1. reaction Mo(PhEt)2* → Mo(PhEt)* + PhEt* on Mo(111), PhEt: ethylbenzene: r2SCAN+rVV10//rev-vdW-DF2 (remark: the same calculation in rev-vdW-DF2 missed its lab check) E_TS relative to the gas-phase reactant -2.81 eV
2. bare β-Si3N4(0001), band of the rock of CH3 bonded to N (the 2nd highest in wavenumber of 3 such; 2 modes per cell) at the reacting site after the step SiMe3(NMe2) → SiMe3* + NMe2*, 1.5 nm² cell: rev-vdW-DF2 (remark: such values missed their lab check in r2SCAN+rVV10; the product may have lower forms) intensity-weighted average harmonic wavenumber 1106 1/cm
3. a-Al3O3N, reaction Al-N + H2 → Al-H + H-N of one molecule with one Al-N bond, attack at Al bearing 1 O and 3 N, at one 2.04 Å bond selected for a low-energy TS, leaving N attached to 4 Al with its other bonds at 107°, 110° and 112° to this one: r2SCAN+rVV10 (remark: this method missed its lab check on reaction energies; a learned potential made the glass; the search is unsure in glasses with a metal) reaction energy ΔE referenced to the isolated molecule and the bare glass, negative if favorable 0.31 eV
4. one sulfur atom introduced into the amorphous WN structure, not ZPE-corrected, mean across cells: r²SCAN (remark: not checked against measurements; an unconverged hop may be higher; for H in metallic glasses such barriers are mostly above the measured ones; a learned potential made the glass) per-atom activation energy of the permeation coefficient with spin-triplet S2 gas as the reference 3.97 eV
5. amorphous In-Ga-Zn oxide (In:Ga:Zn = 3:1:1), Ga atom (bonded to 4 O; 2.55 Å from the defect) at interstitial H (charge -1; as a hydroxyl; nearest metals Ga at 2.5 Å, In at 2.6 Å, In at 2.6 Å, Ga at 2.6 Å and In at 3.1 Å): r²SCAN (remark: not checked against measurements; a learned potential made the glass; metals trap two of the electrons, and in HSE06 such forms are almost never as stable as charge +1; without the cell's charged background, about 0.2 eV higher per unit of positive charge; with the core hole its sign may differ) Ga 1s binding energy shift in the initial-state approximation, relative to the Ga mean in the pristine film 0.68 eV, Ga 1s binding energy shift in the initial-state approximation, relative to the same atom without the defect 0.28 eV
6. amorphous In2O3, In atom (bonded to 6 O; 3.77 Å from the defect) at an O vacancy with one H 2.1 Å away (charge -1; as H on metal; the missing O was bonded to 3 In; the metals nearest to the vacant site are In at 1.6 Å, In at 1.8 Å, In at 2.1 Å, In at 3.6 Å and In at 3.8 Å): HSE06 on r2SCAN geometries (remark: such values missed their lab check, which had only other elements; a learned potential made the glass; it may ionize in a larger cell; metals trap two of the electrons, and in HSE06 such forms are almost never as stable as charge +1) C_Q (e²qQ/h) of ¹¹⁵In 154 MHz
7. α-Al2O3 [R-3c], interstitial Pt, net spin 1 μB at charge +3 and 0 μB at charge +2: HISS (remark: the same atoms are lower as another defect; this method missed its lab check) (+2/+3) defect level above the top of the valence band 3.36 eV, (+2/+3) defect level below the bottom of the conduction band 6.08 eV
8. N_O point defect close to the interface of amorphous SiO2 on amorphous InGaZnO4, z = 1.3 Å into amorphous InGaZnO4, with z = 0 at interface 1: HSE06 (remark: one site in one model; one charge is only metastable; the glass itself may hold the carrier; includes a wider rearrangement of the stack; an unsure charge correction; its depth differs with its charge; this method missed its lab check) thermodynamic charge-state transition energy (+2/+1) measured from the valence band top of amorphous InGaZnO4 2.80 eV
9. amorphous InGaZnO4 of low density (4.75 g/cm³), O atom (neighbours In at 2.08 Å (which has 4 O), In at 2.09 Å (5 O), In at 2.13 Å (3 O); 2.43 Å from the defect) at an O vacancy (charge 0; the missing O was bonded to 2 In and 1 Ga; nearest metals In at 1.5 Å, Ga at 1.7 Å, Zn at 2.5 Å, In at 2.7 Å and Ga at 3.0 Å), 1 eV broadening, energy scale calibrated to ZnO's measured peak: r2SCAN with half a core hole (remark: such values missed their lab check; a learned potential made the glass; includes a lasting rearrangement of the glass) E_onset (O K-edge, σ = 0.25 Mb) 531.37 eV, normalized first moment of the O K-edge XAS spectrum over 528–548 eV 538.24 eV, O K-edge XAS peak position (1st of 4 peaks) 533.0 eV, photon energy of O K-edge absorption peak 2 of 4 536.8 eV, energy position of peak 3 of 4 in the O K-edge absorption spectrum 538.8 eV, E_peak (O K-edge XAS, peak 4 of 4) 544.9 eV
10. a-La2Si2O7, reaction Si-O + HBr → Si-Br + H-O of one molecule with one Si-O bond, at a typical Si–O–Si linkage of 118°, breaking bond 1.66 Å, target Si bonded to 4 O, leaving O to 2 Si: PBE0-D3(BJ) on r2SCAN+rVV10 geometries (remark: a learned potential made the glass) calculated supercell bandgap at the Γ point prior to insertion of the molecule 6.96 eV, calculated cell bandgap at the Γ point with the molecule adjacent, prior to reaction 6.81 eV, calculated Γ-point band gap of the product supercell 6.77 eV
11. Al2SbAs [P-4m2], interstitial Cu, an ordered alloy: HSE06 nearest-neighbour distance d_NN of Cu (neighbour: As), charge +1 2.47 Å
12. orthorhombic Al6 Re1 [Cmcm], (C(i) + Vac(Re)) complex: r2SCAN + defect scattering theory (remark: not checked against measurements; only the initial slope, as a whole at.% may add far less; a host atom left its site as it relaxed; may depend on the cell's size) isotropic average of the dilute-limit defect resistivity per at.% 180 μΩ cm per at.%, specific residual resistivity along the a axis (dilute limit) 286 μΩ cm per at.%, dρ_0,b/dc (c → 0) 124 μΩ cm per at.%, out-of-plane (c-axis) residual resistivity per at.%, dilute limit 130 μΩ cm per at.%
13. ordered Hf0.5Zr0.5O2 [P-1], Sr(Hf) center, ordered alloy: r²SCAN (remark: this charge state isn't settled) Bader charge of the Sr atom in charge state +2 1.63 e
14. hexagonal La2O3(0001) hydroxylated to 10.0 OH/nm², reaction O-TiCl3* + H2O → O-TiCl2(OH)* + HCl (co-reactant's ligand exchange; following O-H* + TiCl4 → O-TiCl3* + HCl; the grafted Ti is bonded to one O and two OH of the surface), cell cross-section 1.20 nm² parallel to the surface: transition-state theory on rev-vdW-DF2//r2SCAN+rVV10 (remark: r2SCAN+rVV10 missed its lab check on barriers; the barrier may be largely the molecule's release from another site; the products lie above the transition state) log10 of the surface reaction rate constant in s⁻¹, starting from the adsorbed state, at 400 °C 7.5
15. hexagonal Pd2 Si1 [P-62m], solute Be atoms, chemical potentials bounded by the elemental phases or spontaneous vacancy formation, competing compounds not considered: optB86b-vdW on r2SCAN geometries (remark: the same calculation in r2SCAN missed its lab check; this route is in doubt) equilibrium activation energy for diffusion by the Pd vacancy mechanism, relative to its most stable site (Pd-rich limit) 4.86 eV, equilibrium activation energy Q for diffusion via Pd vacancies in the Si-rich limit, measured from its lowest-energy site 1.64 eV
16. otherwise clean GaN(10-10) slab with a single Sc atom in the nearest like top site that has no bond to the site, reaction CH3* + H* → CH4(g) (recombinative desorption) at two bonded surface atoms (Ga-CH3 and N-H), cell cross-section 1.32 nm² parallel to the surface: rev-vdW-DF2//r2SCAN+rVV10 (remark: not checked against measurements) overall reaction energy, products separated 1.51 eV, surface reaction energy excluding product desorption 1.09 eV, energy of desorption of the gaseous product 0.42 eV
17. diamond cubic Si, (Au(Si) + Sn(Si)) complex, total magnetic moment 2 μB for q = +1 and 1 μB for q = 0: HISS (remark: the spin is unsure; such values missed their lab check) relaxation energy in charge state +1, from the equilibrium geometry of charge state 0 0.17 eV, electron–phonon coupling strength (Huang–Rhys factor) in charge state +1, from the geometry of charge state 0 10, ħω_eff, charge state q = +1, along the +1/0 configuration coordinate 16 meV, relaxation energy in charge state 0, from the equilibrium geometry of charge state +1 0.16 eV, electron–phonon coupling strength (Huang–Rhys factor) in charge state 0, from the geometry of charge state +1 9.8, ħω_eff, charge state q = 0, along the +1/0 configuration coordinate 16 meV
18. amorphous In-Ga-Zn-O (In:Ga:Zn = 2:1:3), Zn atom (bonded to 4 O at 1.89 to 2.20 Å), quenched, defect-free, sample ID 4: LAK on r2SCAN geometries (remark: such values missed their lab check; a learned potential made the glass) ⁶⁷Zn quadrupolar coupling constant C_Q 29.2 MHz
19. amorphous In-Ga-Zn oxide (In:Ga:Zn = 1:4:1), O atom (bonded to 3 Ga; 3.38 Å from the defect) at interstitial H (charge -1; as H on metal; nearest metals Ga at 1.7 Å, Zn at 1.9 Å, Ga at 2.5 Å, Ga at 2.6 Å and Ga at 3.2 Å): LAK on r2SCAN geometries (remark: such values missed their lab check; a learned potential made the glass; usually not the lowest form at this charge) ¹⁷O QCC (C_Q) 5.03 MHz
20. Si3H8* + F* → SiH3SiH2SiH2* + HF* on Si-terminated TaSi2(10-12) with a F precoverage of 15.7 per nm², 1.53 nm² of surface per periodic cell: harmonic transition-state theory on rev-vdW-DF2 (remark: this method missed its lab check on clean surfaces' barriers; the surface itself rearranges; the layer rearranges into a lower form than its reference; an adsorbed state may be short-lived; it may split as it lands; the layer rearranges into a higher form than its reference, and a lower one may exist; the layer has a lower arrangement that the search missed; the barrier may be far too high, as the path may not begin at the reactant's lowest pose; the search may have missed a lower arrangement of the layer; may include a further rebuilding of the surface) log10 of the site-normalized forward rate constant in s⁻¹ at unit coverages, 200 °C -23.5, log10 of the site-normalized forward rate constant in s⁻¹ at unit coverages, 300 °C -17.3, log10 of the site-normalized forward rate constant in s⁻¹ at unit coverages, 400 °C -12.8
21. amorphous In-Ga-Zn oxide (In:Ga:Zn = 10:1:1), In atom (bonded to 6 O; 3.89 Å from the defect) at interstitial H (charge -1; as a hydroxyl; nearest metals Ga at 2.5 Å, In at 2.7 Å, In at 2.9 Å, In at 2.9 Å and In at 2.9 Å): HSE06 on r2SCAN geometries (remark: such values missed their lab check, which had only other elements; a learned potential made the glass; metals trap two of the electrons, and in HSE06 such forms are almost never as stable as charge +1) C_Q (e²qQ/h) of ¹¹⁵In -161 MHz
22. the reaction CHNH2* → CNH2* + H* on Al/Cu-terminated η2-CuAl(001) (axes b < c < a): optB88-vdW//rev-vdW-DF2 (remark: the same calculation in rev-vdW-DF2 missed its lab check) activation energy from the adsorbed reactant 1.52 eV
23. diffusion of the pair of substitutional Co and a vacancy on Si sites along the (114)[1-10] symmetric tilt grain boundary in C11b MoSi2: RPBE (remark: not checked against measurements) migration energy barrier in the [1-10] direction 1.93 eV, migration barrier along the easiest direction, referenced to bulk 1.36 eV
24. wurtzite GaN [P63mc], Be on Ga's site next to a vacancy of N, net spin 1 μB at charge +1 and 0 μB at charge 0: HSE06 (remark: one charge is never the lowest (negative U); such values missed their lab check) luminescence band width at 0 K for capture of an electron by the defect with charge +1 0.42 eV
25. hydrogen-covered germanium (001) 2×1 surface, neutral Pb atom on Ge's site, cell cross-section 1.28 nm² parallel to the surface: RPBE//r2SCAN+rVV10 (remark: r2SCAN+rVV10 missed its lab check) sixth-layer segregation energy, referenced to the ninth layer, negative if favourable -0.02 eV
26. a-SiO2 (4.1 OH/nm²), C atom (in C6H16NSi; bonded to 3 H and C; one of 4 alike) of reacted SiH3(NiPr2) (split into C6H16NSi (on O) and H (on Si)), adsorbate coverage of 0.69 per nm²: HSE06 ΔSCF on r2SCAN+rVV10 geometries (remark: not checked against measurements; one small patch, and a learned potential made the glass; the surface is metastable, as it has a lower form; other products may be lower) chemical shift ΔE_b of the carbon 1s binding energy relative to carbon bonded to 3 hydrogen atoms and to carbon in SiH3(NiPr2) vapour -0.16 eV
27. polar Pca2₁ phase of ZrO2 with 6.25 cat.% Ge and 6.25 cat.% Sn, no applied stress, one quasirandom Zr28Ge2Sn2O64 supercell, single-domain homogeneous reversal by way of the T phase (P4_2/nmc): r2SCAN+rVV10 (remark: not checked against measurements) E_reversed − E_initial (dopants fixed in place) 8.2 meV per formula unit, switched charge density along c divided by two (P_s) 39.2 μC/cm2
28. free-standing single-layer graphene, one impact of a neutral 5 eV F atom, incident along the normal, aimed at a point 0.1 Å from the highest C atom, on a line that passes 0.10 Å from C at the top and 1.36 Å from C at the top, slab at 0 K, at the moment of the greatest force on the projectile: r2SCAN molecular dynamics (remark: one trajectory, not a mean) instantaneous force on the projectile 31.3 eV/Å, separation between the projectile and its nearest C neighbour 1.10 Å, vertical distance of the projectile below the host's top atom (negative above it) -1.19 Å
29. 4H-SiC [P63mc], N on C's site next to interstitial H, in its lowest form at each charge: r²SCAN (remark: the pair may not be bound; not checked against measurements) lowest principal value of the force dipole tensor at defect charge q = +2, Fermi level at the top of the valence band (positive when it dilates the crystal) -5.4 eV, middle principal elastic dipole moment at charge +2, Fermi level at VBM (sign convention: positive expands the crystal) 0.0 eV, elastic dipole tensor, max. principal value (q = +2, E_F at VBM, > 0 for expansion) 6.4 eV
30. amorphous oxide of Ga and Zn in the atomic ratio 5:1, Zn atom (bonded to 5 O at 1.94 to 2.43 Å), quenched, defect-free, sample ID 5: LAK on r2SCAN geometries (remark: such values missed their lab check; a learned potential made the glass) ⁶⁷Zn quadrupolar coupling constant C_Q 21.3 MHz
31. dissociation of adsorbed CH3OH to adsorbed CH3 and OH on the Ru(0001) surface with C2H5 preadsorbed at a coverage of 5.9 nm⁻², 1.02 nm² of surface per periodic cell: harmonic transition-state theory on RPBE//rev-vdW-DF2 (remark: the program warned about an electronic state; a lower path, on which other bonds change too, may exist) lg(k_rev/s⁻¹) at 300 °C, site-normalised, unit coverages -6.7, log10 of the unblocked reaction probability per gas-surface encounter at 300 °C (no blocking by the layer) -29.1
32. monoclinic HfO2(-111), hydroxylated with 2.3 nm⁻² terminal OH, 2.3 nm⁻² bridging OH and 2.3 nm⁻² H2O, reaction O-H* + AlMe2(OiPr) → O-AlMe(OiPr)* + CH4 (first ligand exchange), cell cross-section 1.31 nm² parallel to the surface: HSE06-D3(BJ)//r2SCAN+rVV10 (remark: not checked against measurements; other bonds change too) pre-reaction adsorption energy, negative when bound -2.54 eV